Simulation summary

When Li2SnTe3 (space group Cc) is calculated with r2SCAN, the total magnetic moment per atom is 0.00 μB per atom.
We ran r²SCAN+rVV10 on Ge3Se4 (space group P2_12_12_1) and found that its V/N is 26.8 Å³ per atom.
We ran HSE06 on YIn3S6 (space group R3) and found that its computed minimum direct band gap is 2.20 eV.
When LuBi2O4Br (space group P4/mmm) (wavelength: 589) is calculated with HSE06 with independent particles, at long wavelengths, the HSE06 independent-particle refractive index in the long-wavelength limit is 2.23 and the Δn(ω→0) (IPA on HSE06 bands) is 0.075.
When PF5 (space group P63/mmc) is calculated with rev-vdW-DF2, the total magnetic moment per atom is 0.00 μB per atom.
When Li3Ho5S8 (space group I4/mmm) is calculated with r2SCAN, the B_0 is 80 GPa.
We ran r2SCAN on Sr3CaTi4O12 (space group Pm) and found that its formation energy from the elements is -3.46 eV per atom.
When ScMg2Al (space group Pmmm) is calculated with r2SCAN, the total magnetic moment per atom is 0.00 μB per atom.
We ran HSE06 on K2MgH4 (space group I4/mmm) and found that its computed minimum direct band gap is 4.92 eV.
We ran r²SCAN+rVV10 on the (001) surface of Sr2Ca2Sb2O (space group I4/mmm) and found that its γ_surf is 0.50 J/m².
When Ni7PdSi8 (space group P-1) is calculated with r2SCAN, the V/N is 12.3 Å³ per atom.
We ran r²SCAN+rVV10 on a (0001)-oriented surface of Bi3Te2Se (space group P-3m1) and found that its work function Φ is 4.53 eV.
When Bi2In2Se5 (space group P-3m1) is calculated with r²SCAN+rVV10, the total magnetic moment per atom is 0.00 μB per atom.
When LiTlCl4 (space group C2/m) is calculated with r²SCAN+rVV10, the B_0 is 19 GPa.
When layered LiNbO2 is calculated with r2SCAN, the modulus of rigidity is 111 GPa and the Young's modulus of elasticity is 272 GPa.
When alpha'-Sr2SiO4 (space group Pnma) is calculated with diffusion Monte Carlo on cohesion (with LDA's fixed nodes), the DMC cohesive energy is 6.028 eV per atom.